DFT results

H$_{3}$LiMg (R$\bar{3}$), (11$\bar{2}$0) face, d$_{slab}$ = 5.0 Å by r2SCAN → theoretical band gap 3.40 eV
P$_{5}$Sb (Cm), As-for-P substitution (As$_{P}$) (site 2 of 5), 1 out of 30 by LDA (remark: doubtful: it includes the strain energy of another functional's geometry) → substitution energy 0.11 eV
Mg$_{2}$SiO$_{4}$ (magnesium orthosilicate) (Fddd), In-for-Si substitution (In$_{Si}$), 1 out of 4 by r²SCAN+rVV10 → net spin moment of the cell 1 μB, largest spin moment on one atom 0.125 μB
Au$_{5}$Cu (P4/mmm), (110) face, d$_{slab}$ = 8.1 Å by HSE06 → work function 4.81 eV
CuLa$_{4}$Mg (P4/mmm), Au-for-Mg substitution (Au$_{Mg}$), dopant: Au, 11.1% by PBEsol → density of states within about 0.4 eV of the Fermi level 1.116 states/eV per atom
CoPd7 (Fm-3m), neutral H interstitial, 32-atom cell, Pd-rich by r2SCAN (remark: doubtful) → defect formation energy 0.10 eV
MoRh$_{2}$ (Pnma), (001) face, d$_{slab}$ = 16.4 Å by HSE06 (remark: doubtful: it includes the strain energy of another functional's geometry) → surface energy 3.00 J/m²
GeSb$_{2}$Te$_{4}$ (GST124) (R$\bar{3}$m), I-for-Te substitution (I$_{Te}$) (next to 3 Ge and 3 Te), +1.5% biaxial strain in the (0001) plane (indexed on the ordered cell), 6.25% I doping by PBEsol → lattice constant a 4.309 Å, lattice constant c 38.46 Å, mean distance from the doped site to its 6 nearest neighbours 3.248 Å, change in volume per atom 0.943 %
CoRu$_{3}$Sc$_{4}$ (Fmmm) by r2SCAN → volume 16.0 Å³ per atom
Fe$_{11}$Si$_{5}$ (Pm$\bar{3}$m), Ru-for-Fe substitution (Ru$_{Fe}$) (next to 3 Fe and 5 Si), 1 out of 22 by r2SCAN (remark: doubtful) → substitution energy -0.79 eV
Al$_{3}$CuSi$_{2}$Zr$_{3}$ (P$\bar{6}$2m), (10$\bar{1}$0) face, d$_{slab}$ = 17.4 Å by r2SCAN → mean distance to the nearest neighbour 2.575 Å, distance between the film's outermost nuclei 15.98 Å, shortest distance between two atoms 2.485 Å
Pt4Pd4Zn (I4/mmm), (110) surface, 11.6 Å film by PBEsol → work function 5.34 eV
NiRu$_{4}$Y$_{5}$ (P4/mmm), (110) face, d$_{slab}$ = 9.5 Å by HISS (remark: doubtful: it includes the strain energy of another functional's geometry) → surface energy 1.76 J/m²
IrMoNbZr (F$\bar{4}$3m) by PBEsol → bulk modulus 226 GPa
orthorhombic TiNbW₂N₄ (Amm2, orthorhombic), N-site O (O(N)) (next to 2 Nb, 1 Ti and 3 W), substitution level 1/12 by HISS → density of states within about 0.4 eV of the Fermi level 0.287 states/eV per atom
C$_{4}$TaTi$_{4}$ (I4/m), neutral vacant Ta site (Va$_{Ta}$), 36-atom supercell, elemental reference states by r²SCAN+SOC (remark: doubtful: it includes the strain energy of another functional's geometry) → defect formation energy 4.64 eV
Mg$_{5}$Zn (P4/mmm), neutral vacant Mg site (Va$_{Mg}$) (site 2 of 3), supercell size: 54 atoms by r2SCAN → mean outward shift of the defect site's first shell of neighbours -0.090 Å, largest shift of a host atom 0.327 Å
MgMnPd$_{6}$ (I4mm) by HSE06 → density of states within about 0.4 eV of the Fermi level 0.435 states/eV per atom, spin polarisation near the Fermi level -40.41 %, largest spin moment on one atom 4.470 μB
Cl$_{2}$HTl (P2$_{1}$/m), 2D form, 1-layer-thick film by SCAN+rVV10 → cleavage energy 0.13 J/m²
NbIr7 (Fm-3m), neutral C interstitial, 32-atom cell, Ir-rich by r2SCAN (remark: doubtful) → defect formation energy 2.07 eV
B$_{4}$Rh$_{4}$Y (P4$_{2}$/nmc), Ag-for-Rh substitution (Ag$_{Rh}$), dopant: Ag, 12.5% by PBEsol → density of states within about 0.4 eV of the Fermi level 0.383 states/eV per atom
Al$_{8}$MoTaTi$_{2}$ (Pmm2), Fe-for-Al substitution (Fe$_{Al}$) (site 3 of 8), 1 out of 16 by BEEF-vdW → density of states within about 0.4 eV of the Fermi level 0.534 states/eV per atom, spin polarisation near the Fermi level -1.05 %, net spin moment of the cell 1.289 μB, largest spin moment on one atom 1.558 μB
chalcopyrite copper aluminum ditelluride, Co-for-Al substitution (Co$_{Al}$), 1 out of 8 by r2SCAN → net spin moment of the cell 2.003 μB, largest spin moment on one atom 2.175 μB
tetragonal YC2 (I4/mmm) by r2SCAN → density of states within about 0.4 eV of the Fermi level 0.242 states/eV per atom